{"formula": "clean Ru(0001)", "case": "reaction MoCl5 → MoCl4* + Cl* at a full inhibitor layer of acetic acid (bound by AcOH → C2H3O2* + ½ H2; 7.6 per nm²), less one molecule per cell,, in-plane cell area 1.57 nm²", "xc": "r²SCAN+rVV10", "remark": "not checked against measurements; the inhibitors move aside, over an unknown barrier", "final-state energy with products adsorbed, relative to reactants at infinite separation [eV]": -2.37}
{"formula": "reaction ring-C6* → chain-C6* on Si-terminated tetragonal MoSi2(112)", "case": "chain-C6: a chain of bare carbon atoms, ring-C6: a ring of bare carbon atoms", "xc": "rev-vdW-DF2", "remark": "not checked against measurements; a pose that displaces a surface atom is lower", "reaction energy for separately adsorbed reactants and products [eV]": -2.14}
{"formula": "SiH2Cl(ads) → SiHCl(ads) + H(ads) on the Rh(211) surface", "xc": "r²SCAN+rVV10//rev-vdW-DF2", "remark": "not checked against measurements; a bond is so stretched that an adsorbate may be little more than its pieces; the slab's lower magnetic state isn't used", "reaction energy for separately adsorbed reactants and products [eV]": -0.62}
{"formula": "methylated amorphous SiO2 as a model for SiOCH, with 2.8 Si–CH3 nm⁻² and 1.4 OH nm⁻²", "case": "reaction O-H* + AsH3 → O-AsH2* + H2, in-plane cell area 1.45 nm²", "xc": "rev-vdW-DF2//r²SCAN+rVV10", "remark": "not checked against measurements; one patch of a glass that a learned potential made; the slab may have a lower form", "final-state energy with products adsorbed, relative to reactants at infinite separation [eV]": 0.20, "reaction energy from the separated reactants to the separated products [eV]": 0.26, "reaction energy for desorption of the gaseous product [eV]": 0.06}
{"formula": "elementary step MoCl5* + B* → MoCl4* + BCl* on Mo(321)", "xc": "r²SCAN+rVV10//rev-vdW-DF2", "remark": "this method puts whole depositions too far uphill", "reaction energy for separately adsorbed reactants and products [eV]": -0.39}
{"formula": "amorphous Al2O3 with 7.2 OH/nm²", "case": "reaction O-H* + SiMe(NMe2)3 → O-SiMe(NMe2)2* + HNMe2 (SiMe(NMe2)3 = tris(dimethylamino)(methyl)silane), in-plane cell area 1.11 nm²", "xc": "ωB97M-V//r²SCAN+rVV10", "remark": "not checked against measurements; one patch of a glass that a learned potential made; the slab has a lower form", "reaction energy from the separated reactants to the separated products [eV]": -1.28}
{"formula": "Al(N(CH3)2)3I* → Al(N(CH3)2)3* + I* on the Al-terminated γ-TiAl(110) surface", "xc": "RPBE//rev-vdW-DF2", "remark": "this method puts whole depositions too far uphill", "reaction energy for separately adsorbed reactants and products [eV]": -0.33}
{"formula": "Si(111)-2×2 with adatoms, otherwise clean", "case": "reaction H* + H* → H2(g) (recombinative desorption) at an adatom and the nearest rest atom (Ge-H and Ge-H), in-plane supercell area 1.54 nm²", "xc": "rev-vdW-DF2//r²SCAN+rVV10", "remark": "not checked against measurements", "ΔE to the non-interacting products (reaction energy) [eV]": 0.51, "surface reaction energy excluding product desorption [eV]": 1.03}
{"formula": "surface dissociation step Rh(C2H5)(PF3)2* + * → Rh(C2H4)(PF3)2* + H* on Al/Rh-terminated RhAl(110)", "xc": "r²SCAN+rVV10//rev-vdW-DF2", "remark": "this method puts whole depositions too far uphill", "reaction energy for separately adsorbed reactants and products [eV]": -0.39}
{"formula": "clean W(110)", "case": "reaction [C4H11OSi]* + Hf(NMe2)4 → NMe2* + [C4H11OSi]Hf(NMe2)3* (Hf(NMe2)4 = tetrakis(dimethylamido)hafnium) at a full inhibitor layer of methoxytrimethylsilane (bound by SiMe3(OMe) → SiC4H11O* + ½ H2; 2.7 per nm²), in-plane cell area 1.48 nm²", "xc": "r²SCAN+rVV10", "remark": "not checked against measurements", "final-state energy with products adsorbed, relative to reactants at infinite separation [eV]": 0.62}
{"formula": "reaction AlH2(hfac)* → AlH2* + hfac* on Al-terminated θ-CuAl2(001)", "case": "hfac: hexafluoroacetylacetonate", "xc": "rev-vdW-DF2", "remark": "this method puts whole depositions too far uphill; the surface itself rearranges", "reaction energy for separately adsorbed reactants and products [eV]": -0.14}
{"formula": "reaction Ni(dmap)* → Ni* + dmap* on Ni(111)", "case": "dmap: 1-dimethylamino-2-propoxide", "xc": "optB88-vdW//rev-vdW-DF2", "remark": "this method puts whole depositions too far uphill", "reaction energy for separately adsorbed reactants and products [eV]": 0.31}